Computed values

According to r2SCAN meta-GGA, Ti2Mn3Si in P63/mmc (remark: the magnetic order is undecided) has a largest atomic moment of 2.35 μB, a magnetisation of 0.17 T and a size of the spin polarisation at Fermi level of 19 %.

At the r²SCAN+U level, Mg7Fe22O40 in Cm shows a theoretical band gap of 1.38 eV.

At the r²SCAN+U level, Cu8Fe4Sc4Ti2O21 in P1 (remark: the magnetic order is undecided) shows a largest atomic moment of 4.02 μB, a magnetisation of 0.20 T and a lead of parallel spins over the best other order of -153 meV per magnetic atom.

At the r2SCAN meta-GGA level, Mo2ReC3 in P-62m shows a net magnetic moment of 0.00 μB/atom.

According to PBEsol+DMFT at 600 K with a fixed double counting, ZrNbC2 in R-3m has a magnetic ions' share of the states at the poorer edge of the gap by DMFT, taken as 0 if there is no gap or a wide band sets it of 0.00 %.

According to r²SCAN+DMFT at 600 K with a fixed double counting, paramagnetic, Mo3CrRh11Pt in Amm2 (double counting: fixed, bands: r2scan, kelvin: 600) has a paramagnet's gap by DMFT of 0.0 eV, a mass enhancement by DMFT of 1.39, a paramagnet's largest lasting local moment along one axis by DMFT of 1.33 μB and a largest instantaneous local moment along one axis by DMFT of 2.51 μB.

According to r²SCAN+rVV10, MoGe3P5 in P2_1/m has a volume of 19.9 Å³/atom.

At the r2SCAN meta-GGA level, a PtSe(101) slab in P4_2/mmc shows an ionization energy of 5.41 eV.